## a-SiO2 with an OH site density of 4.1 sites/nm², reaction [C2H3O2]* + AlMe2(OiPr) → Me* + [C2H3O2]AlMe(OiPr) (AlMe2(OiPr) = isopropoxodimethylaluminium) at a full inhibitor layer of acetic acid (bound by AcOH + OH* → C2H3O2* + H2O; 3.4 per nm²), less one molecule per cell,, A = 1.45 nm², P = 10 Pa
transition-state theory on rev-vdW-DF2//r2SCAN+rVV10 results
remark: not checked against measurements; a higher saddle may lie on the way; an unconfirmed saddle; one patch of a glass that a learned potential made; the slab has a lower form; with estimated vibrations
log10 of the net rate per site in s⁻¹, ignoring competing reactions (150 °C): -7.4
log10 of the net rate per site in s⁻¹, ignoring competing reactions (250 °C): -6.5
log10 of the net rate per site in s⁻¹, ignoring competing reactions (350 °C): -6.0